Q: What does HSE06//r2SCAN+rVV10 give for the removal of one surface atom as In(g) on bare In0.5Ga0.5As(110) (1.46 nm² cell) (remark: not checked against measurements; an upper bound; the alloy is an ordered stand-in)?
A: The E_removal (easiest site found, any ligands from the surface) is 4.22 eV.

Task: estimate the LDA result for wurtzite GaN with Sr on 8.33% of the cation sites and Zr on 8.33% of the cation sites (stress-free, one quasi-random Ga40Sr4Zr4N48 cell, single domain) (remark: not checked against measurements).
Answer: elastic modulus C11 287 GPa, elastic modulus C12 132 GPa, elastic modulus C13 108 GPa, elastic modulus C33 296 GPa and elastic modulus C44 75 GPa

Task: estimate the ωB97M-V//ωB97X-D3(BJ) result for the gas-phase dissociative electron attachment e⁻ + TiCl3(dmae) → TiCl2(dmae)⁻ + Cl (dmae: 2-dimethylaminoethoxo) (remark: not checked against measurements; far from the other functionals).
Answer: thermochemical threshold at 0 K 2.43 eV

Q: What does LAK on r2SCAN geometries give for an O atom (bonded to 3 In; 3.76 Å from the defect) at interstitial H (charge +1; as a hydroxyl; nearest metals In at 2.5 Å, In at 2.5 Å, In at 2.8 Å, In at 3.0 Å and In at 3.1 Å) in a-InGaO (In:Ga = 2:1) (remark: such values missed their lab check; a learned potential made the glass)?
A: The ¹⁷O C_Q is 5.25 MHz.

Task: estimate the optB88-vdW//rev-vdW-DF2 result for SiFI(ads) → SiF(ads) + I(ads) on HfSi(210) (Si termination, b < c < a setting) (remark: the same calculation in rev-vdW-DF2 missed its lab check).
Answer: E_a from the adsorbed reactant 0.42 eV

Task: estimate the LAK on r2SCAN geometries result for BAs (F-43m) with a substitutional tellurium concentration of 1.1×10²¹ cm⁻³ (3.12% of the arsenic sublattice) (neutral dopants in a periodic supercell, undoped r2SCAN lattice parameters, without SOC) (remark: the same calculation in HSE06 missed its lab check).
Answer: computed change in E_g on adding as many electrons to the undoped host in jellium -0.009 eV, conductivity effective mass of the undoped host with an equal electron concentration in jellium 0.377 m₀ and bare free-carrier plasmon energy of the impurity-free host with the same number of added electrons in jellium 2.04 eV

Task: estimate the rev-vdW-DF2 result for the elementary step SiH₃CH₃* → SiH₂CH₃* + H* on the Si termination of CoSi₂(111) at 9.9 nm⁻² Cl precoverage (periodic surface cell of 1.12 square nanometres) (remark: this method missed its lab check on clean surfaces' barriers; the surface itself rearranges; the layer has a lower arrangement that the search missed; the layer rearranges into a higher form than its reference, and a lower one may exist; may include a further rebuilding of the surface).
Answer: E_a from the adsorbed reactant 2.30 eV

Q: What does r2SCAN ΔSCF give for Be on In's site next to O on P's site in zinc-blende InP (F-43m) (charge 0, atom: Be with 3 P at 2.14 Å, part of the defect) (remark: such values missed their lab check, which had only other elements; one k-point can split like atoms by about 0.3 eV; functionals differ on Be's initial-state shifts)?
A: The Be 1s initial-state CLS vs. Be_In (q = -1) is 0.37 eV and the Be 1s XPS shift due to final-state effects (referenced to beryllium substituting for indium in the -1 charge state) is 0.19 eV.

Q: What does transition-state theory with Eckart tunneling on CCSD(T)//ωB97X-D3(BJ) give for the gas-phase formation of TiI₄ and HF from TiFI₃ and HI by protonolysis (remark: the same calculation in ωB97M-V missed its lab check on rates; its basis overbinds saddles with such heavy atoms, so the barrier is probably too low)?
A: The log10 k at 100 °C (high-pressure limit, k in cm³ molecule⁻¹ s⁻¹) is -22.5, the log10 k at 200 °C (high-pressure limit, k in cm³ molecule⁻¹ s⁻¹) is -20.7, the log10 k at 300 °C (high-pressure limit, k in cm³ molecule⁻¹ s⁻¹) is -19.4 and the log10 k at 400 °C (high-pressure limit, k in cm³ molecule⁻¹ s⁻¹) is -18.6.

Q: What does HISS give for a Si-site vacancy close to the interface of a Hf₀.₅Zr₀.₅O₂/SiO₂ bilayer on Si(001) (in Si, 1.7 Å from interface 1 (upper Si(001) face in contact with SiO₂), site coordinated by 4 Si) (remark: one site in one model; the defect moves or rebonds away from this site; includes a wider rearrangement of the stack; the same calculation in HSE06 missed its lab check)?
A: The +2/0 trap level above the silicon valence band edge is 0.09 eV.

Q: What does detailed balance with unit sticking on r2SCAN+rVV10//rev-vdW-DF2 give for EtCpH on Rh(100) (EtCpH: 1-ethylcyclopentadiene) (remark: the same calculation in rev-vdW-DF2 missed its lab check on binding energies)?
A: The log₁₀ of the desorption rate coefficient in s⁻¹ at 200 °C is -14.4, the log₁₀ of the desorption rate coefficient in s⁻¹ at 300 °C is -8.6 and the log₁₀ of the desorption rate coefficient in s⁻¹ at 400 °C is -4.6.

Task: estimate the TASK result for missing O atom near the interface of an Al₂SiO₅ film on GaN(0001) (5.0 Å into a-Al₂SiO₅, interface 1 = Ga-face (0001) GaN in contact with Al₂SiO₅, site bonded to 2 Al + 1 Si) (remark: one site in one model; a metastable level in HSE06; the same calculation in HSE06 missed its lab check).
Answer: defect transition level (+1/0) above E_V of GaN 1.63 eV

Task: estimate the r2SCAN+rVV10 result for an unsupported w-ZnO(0001) film (P6_3mc, 6 cation layers) ((2×2) surface cell of 36 Å², F⁻ added to the positive face and H⁺ to the negative face, 4 of each) (remark: not checked against measurements; the relaxation didn't fully converge; without spin, though a triplet is lower in r2SCAN+rVV10; includes the effect of the field from its faces' net charge).
Answer: surface excess stress per side of the slab, parallel to the 6.46 Å cell axis (negative if compressive) 4.60 N/m, surface excess stress per side of the slab, at right angles to the 6.46 Å cell axis (negative if compressive) 4.72 N/m and magnitude of the excess shear stress per face along the 6.46 Å cell edge 0.09 N/m

Q: What does r2SCAN+rVV10 give for a single Co adatom on Cu(111) with Ti in a quarter of its top layer (remark: the adatom is metastable, as it's lower once it enters or rearranges the surface; functionals disagree on its spin; the added element's arrangement is assumed)?
A: The adatom–surface-atom exchange energy is -0.907 eV.

Q: What does harmonic transition-state theory on r2SCAN+rVV10//rev-vdW-DF2 give for the I-loss step SiI₃CH₃* → SiI₂CH₃* + I* on the ScSi(010) slab (Sc/Si-terminated, bulk cell edges c < a < b) (remark: the same calculation in rev-vdW-DF2 missed its lab check on barriers; it probably has a faster way to split; an earlier saddle may be higher; a reactant or product has no intact minimum)?
A: The log₁₀(k_−1/s⁻¹), reverse step, per site with θ = 1 for each reacting adsorbate, T = 300 °C is -3.1.

Q: What does RPBE//rev-vdW-DF2 give for MoO₂Br₂ on Mo(110) with 23.2 preadsorbed B atoms per nm² (periodic surface cell of 1.12 square nanometres) (remark: the same calculation in rev-vdW-DF2 missed its lab check on clean surfaces; a ligand has nearly left the adsorbed molecule; it may split as it lands)?
A: The shift in adsorption energy vs. the clean surface (positive if weaker) is 2.86 eV.

Q: What does HSE06 ΔSCF on r2SCAN+rVV10 geometries give for an N atom (bonded to 2 C and Si, and to Si of the surface) of intact adsorbed SiH(NMe2)3 on dried a-SiO₂ with strained, exposed Si atoms and 1.4 free OH groups per nm² (adsorption density 0.69 nm⁻²) (remark: its lab check passed, but had no case like this; one small patch, and a learned potential made the glass; the surface is metastable, as it has a lower form; at best metastable, as a reacted form is lower)?
A: The binding energy E_b of the nitrogen 1s level with respect to the vacuum level of the surface without adsorbates (calibrated to one measured line) is 406.30 eV.

Task: estimate the BEEF-vdW on rev-vdW-DF2 geometries result for an ordered monolayer of the carboxylic acid C13H23F3O2 (R-COOH → RCOO* + ½ H2, R = 12,12,12-trifluorododecyl) on pristine Ag(111) (remark: this kind of calculation missed its lab check).
Answer: surface density that minimises the energy per adsorbed molecule (3.47, 3.97 and 4.63 compared) 3.97 molecules/nm²

Q: What does HSE give for the complex formed by Ti replacing Hf and a F interstitial defect in monoclinic hafnium oxide (P2₁/c) (charge -2, spin 1/2, about C1 symmetry, nucleus: O with 1 Ti at 1.99 Å and 2 Hf at 2.01 to 2.02 Å, 1.99 Å from the atom with the most spin)?
A: The smallest-magnitude principal value of the ¹⁷O hyperfine tensor is 0.55 MHz, the ¹⁷O A-tensor eigenvalue of intermediate magnitude is 6.30 MHz, the ¹⁷O A-tensor eigenvalue of largest magnitude is 7.62 MHz and the A_iso^core(¹⁷O) is 0.06 MHz.

Task: estimate the rev-vdW-DF2 with spin-orbit coupling result for a GaS multilayer of 4 layers with stacking sequence AbbA, CaaC, AccA, CaaC (stacking sequence read from the bottom up, capital letters denote anions) (remark: not checked against measurements).
Answer: ΔV (electrostatic potential averaged over atomic sites, layer 2 − layer 1, counted from the bottom) 23.3 mV, ΔV (electrostatic potential averaged over atomic sites, layer 3 − layer 2, counted from the bottom) -0.4 mV and ΔV (electrostatic potential averaged over atomic sites, layer 4 − layer 3, counted from the bottom) -7.9 mV

Q: What does TASK give for a missing Ga atom near the Al₂O₃/Ga-terminated GaAs(001) interface (at 0.1 Å into GaAs off interface 1, the cation-terminated GaAs (001) upper face bordering Al₂O₃, with bonds to 2 As and 3 O) (remark: one site in one model; one charge is only metastable; includes a wider rearrangement of the stack; the defect moves or rebonds away from this site; not converged with the cell's size; the same calculation in HSE06 missed its lab check)?
A: The defect transition level (+1/0) above E_V of GaAs is -0.34 eV and the defect transition level (+1/-1) above E_V of GaAs is -0.15 eV.

Q: What does LAK on r2SCAN geometries give for an O atom (bonded to 4 Zn; 3.23 Å from the defect) at an O vacancy (charge 0; the missing O was bonded to 1 Ga and 3 Zn; nearest metals Ga at 1.5 Å, Zn at 1.6 Å, Zn at 2.7 Å, Zn at 2.8 Å and Zn at 3.1 Å) in a-GaZnO (Ga:Zn = 1:5) (remark: such values missed their lab check; a learned potential made the glass)?
A: The ¹⁷O C_Q is -1.73 MHz.

Q: What does LC-ωPBE-D3(BJ)/SMD//B3LYP-D4 give for SiH(GeH₃)F-H + OH⁻ (aqueous Si-H cleavage, SiGe cluster model) (1 M etchant, 3 more waters treated explicitly, associative channel) (remark: this method missed its lab check; no saddle was found, so a constrained structure stands in for it)?
A: The G(TS2) − G(separated reactants) for the Si–H bond-breaking step at 25 °C is 25.5 kJ/mol.

Task: estimate the DD-r2SCAN result for Se replacing O in cubic indium oxide (μ_tot(q = +5) = 1 μB, μ_tot(q = +4) = 0 μB) (remark: it has rearranged away from the named sites; one charge is never the lowest (negative U); an unsure charge correction).
Answer: total mass-weighted distortion ΔQ (+5/+4) 3.77 amu^½ Å and peak atomic displacement for the +5/+4 charge-state pair 0.25 angstrom

Task: estimate the PBEsol ΔSCF on HSE06 geometries result for an In atom (bonded to 4 O at 2.07 to 2.25 Å and 1 N at 2.09 Å; bonded to the added N; 1.6 Å into the amorphous InGaZnO4 from the interface) at an O vacancy with 2 N in place of 2 O beside it (charge 0; 1.3 Å into the amorphous InGaZnO4 from the interface) in a stack of amorphous SiO2 on amorphous InGaZnO4 (model 2) (remark: atoms' shifts narrowly missed their lab check; one small model of the interface; includes a wider rearrangement of the stack; atoms move off their sites).
Answer: ΔE_B(In 3d) relative to the same atom in the defect-free system 0.18 eV, In 3d chemical shift due to initial-state effects, relative to the same atom in the defect-free system 0.28 eV and core-hole screening contribution to the In 3d shift with respect to the same atom in the absence of the defect -0.10 eV

Task: estimate the HSE06 on r2SCAN+rVV10 geometries result for the AbC AcB antiparallel stacking of bilayer CdI₂-type ZnI₂ (stacking sequence read from the bottom up, capital letters denote anions) (remark: not checked against measurements).
Answer: VBM energy at 0.22 of the Γ→M path referenced to the vacuum level above -6.653 eV, fraction of the VBM probability density in layer 1 from the bottom 54 %, fraction of the VBM probability density in layer 2 from the bottom 46 %, vacuum-aligned CBM at M (top-side vacuum reference) -3.786 eV, layer 1 character of the conduction-band minimum (bottom layer = 1) 42 % and layer 2 character of the conduction-band minimum (bottom layer = 1) 58 %

Q: What does binary-encounter-Bethe (BEB) theory on Hartree-Fock orbitals with an ωB97M-V threshold give for gaseous Ir(OH)2 (name: dihydroxoiridium) (remark: not checked against measurements; a ground state's spin is unsure; spin-contaminated)?
A: The total electron-impact ionization cross section at 10 eV is 0.0615 Å².

Task: estimate the r²SCAN result for an In atom (bonded to 6 O; 3.64 Å from the defect) at an O vacancy holding one H (charge +1; as H on metal; the missing O was bonded to 2 In and 2 Zn; nearest metals Zn at 1.9 Å, In at 2.1 Å, Zn at 2.6 Å, In at 3.0 Å and In at 3.6 Å) in a-InZnO (In:Zn = 1:1) (remark: such values missed their lab check, which had only other elements; a learned potential made the glass).
Answer: ¹¹⁵In quadrupole coupling C_Q (eQV_zz/h) 58 MHz and quadrupolar asymmetry parameter η_Q 0.75

Task: estimate the rev-vdW-DF2 result for the surface reaction of adsorbed MoOCl₄ with adsorbed H, giving adsorbed MoOCl₃ and HCl, on Si-terminated tetragonal MoSi₂(112) carrying 7.3 pre-adsorbed H per nm² (periodic surface cell of 1.24 square nanometres) (remark: this method missed its lab check on clean surfaces' barriers; the layer rearranges into a higher form than its reference, and a lower one may exist; the surface itself rearranges; the barrier may be too low, as DFT didn't follow the whole path; DFT didn't follow the whole path; further bonds break past the saddle).
Answer: reaction barrier referenced to the separately adsorbed reactants 2.00 eV

Task: estimate the rev-vdW-DF2 result for Pd in place of one W atom 5.1 Å below the Si-terminated tetragonal WSi2(112) surface.
Answer: z(Pd) − z(top atoms of clean surface) -5.10 angstrom, Pd displacement from the ideal lattice site 0.02 angstrom, shortest Pd–Si distance 2.63 angstrom, AIM atomic charge q_Pd -0.59 e and Δr_max (host atoms) 0.13 angstrom

Q: What does r²SCAN give for Te-doped In₂O₃ (Ia-3, 9.5×10²⁰ cm⁻³, 3.12% of In sites substituted) (ordered array of neutral impurities, 6 nearest-neighbor O, pure host's r2SCAN lattice, local symmetry 3, spin-orbit coupling neglected) (remark: not checked against measurements; another form is close in energy, and other methods may prefer it)?
A: The VBM energy of the doped crystal relative to the pristine VBM, after alignment at the host cores is -0.043 eV, the spectral weight retained by the valence band edge is 92 %, the fraction of the valence band edge state on tellurium is 0.2 %, the CBM energy of the doped crystal relative to the pristine CBM, after alignment at the host cores is 0.417 eV, the fraction of spectral weight preserved at the conduction band edge is 61 % and the tellurium character of the conduction band edge is 9.3 %.

Task: estimate the binary-encounter-Bethe (BEB) theory on G0W0 levels//ωB97X-D3(BJ) result for gaseous V(OMe) (name: methoxovanadium) (remark: not checked against measurements).
Answer: total electron-impact ionization cross section at 50 eV 9.62 Å², total electron-impact ionization cross section at 70 eV 10.1 Å², total electron-impact ionization cross section at 100 eV 9.94 Å², total electron-impact ionization cross section at 200 eV 8.15 Å², total electron-impact ionization cross section at 500 eV 4.96 Å² and total electron-impact ionization cross section at 1000 eV 3.06 Å²